Computed values

[SCAN] LaAu2 [P6/mmm] (remark: doubtful: it includes the strain energy of another functional's geometry): ΔEf = -1.0 eV/atom
[DFT-PBE] rutile-type silica: ΔEf = -2.6 eV/atom; vs measured: formation enthalpy -874.4 kJ/mol (stishovite, 298 K)
[DFT (LDA)] TiAsCl [P3m1], ε_biax = +1% in the (0001) plane: computed bandgap = 0.6 eV
[WC] AuCu₇O₄ [P2/m]: average volume per atom = 13 Å3/atom
[DFT (LDA)] ordered Sn₀.₅Ge₀.₅Se₁.₂₅S₀.₇₅, 2D slab, biaxial strain ε∥ = +2.4%: me* = 0.38 m_e
[DFT-PBEsol] rhombohedral nickel(II) sulfide, ε_biax = +1% in the (0001) plane: lattice strain perpendicular to the (0001) planes = -0.759 %
[DFT (LDA)] AuAlI₄ [R3̄m]: ΔEf = -0.6 eV/atom
[PBE+D2] rhombohedral vanadium sesquioxide (remark: doubtful: it includes the strain energy of another functional's geometry): ΔEf = -2.4 eV/atom; vs measured: formation enthalpy -1219.6 kJ/mol (rhombohedral, 298 K)